Simulation summary

formula, theory, remark, log10 of the compensating charge density in cm⁻³
"GaAs doped to 10^18.3 cm⁻³ with beryllium, grown at 575 °C in 10^−0.5 bar of hydrogen with the anion chemical potential a fraction 0.5 of the way from the anion-poor to the anion-rich limit, and subsequently annealed at 575 °C", HSE (33% exact exchange) defect energies in mass action, an upper limit, 12
"germanium (dopant: gallium, concentration: 10^19.45 atoms/cm³, growth temperature: 700 °C)", r²SCAN, an upper limit, 12